DFT results

Task: estimate the r2SCAN-D4//ωB97X-D3(BJ) result for gaseous ReO(NMe2)⁺ (quartet, cation of: (dimethylamido)oxorhenium) (remark: the doublet is spin-contaminated, so the true gap may differ much).
Answer: ΔE_elec (doublet − quartet) 0.33 eV